Calculated properties

C10H4F2O2S [Pnma], at 3 GPa / r2SCAN+rVV10 / directionally averaged hole effective mass (harmonic mean): 3.990 m_e
beryllium arsenide (BeAs<sub>2</sub>) [C2/c, monoclinic], +0.8% biaxial strain parallel to (001) / DFT-r2SCAN / atomic volume: 19.1 Å³/atom
LiTaRuSi [F-43m] / DFT-r2SCAN / E<sub>form</sub>: -0.53 eV/atom
scandium nickel silicide (Sc<sub>2</sub>NiSi<sub>4</sub>) [Ibam, orthorhombic] / SevenNet-l3i5 (machine-learned potential) (remark: without LO-TO splitting) / top zone-centre optical mode: 418 1/cm
copper(II) aluminate spinel, +1% [001] uniaxial strain / MVS / net magnetization: 0.14 Bohr magnetons per atom
Ga<sub>6</sub>InN<sub>4</sub>As<sub>3</sub> [R3m, rhombohedral] / DFT-HSE06 / N(E) within ~0.4 eV of E<sub>F</sub>: 0.070 states/eV per atom
ZnPb<sub>3</sub>SSe<sub>3</sub> [Amm2, orthorhombic], 1.5 GPa / PET-OMat-S (machine-learned potential) / atomic volume: 27.6 Å³/atom
Pt<sub>4</sub>MgGa<sub>5</sub> intermetallic [Cm, monoclinic], +2% strain along the [001] axis, no transverse cell relaxation / DFT-PBEsol / computed band gap E<sub>g</sub>: 0.00 eV
B4P3As [I-42m] / GFN1-xTB (tight binding) / C<sub>13</sub>: 89.61 GPa / C<sub>33</sub>: 296.4 GPa / C<sub>44</sub>: 156.7 GPa / Hill-averaged Poisson ratio: 0.173 / Vickers hardness predicted by an empirical model: 20.06 GPa / speed of sound (longitudinal, polycrystalline): 9.689 km/s
C<sub>12</sub>H<sub>14</sub>N<sub>4</sub>O<sub>6</sub>Zn [P-1, triclinic] / rev-vdW-DF2 / computed band gap E<sub>g</sub>: 2.36 eV
ruthenium copper fluoride (RuCuF<sub>6</sub>) [P-31c, trigonal] / SevenNet-0 (machine-learned potential) / C<sub>11</sub>: 41.48 GPa / C<sub>12</sub>: 14.45 GPa / C<sub>13</sub>: 19.01 GPa / C<sub>33</sub>: 59.75 GPa / C<sub>44</sub>: -0.88 GPa
lead cadmium iodide (Pb<sub>2</sub>CdI<sub>6</sub>) [P-31m, trigonal] / TASK / directionally averaged hole effective mass (harmonic mean): 0.775 m_e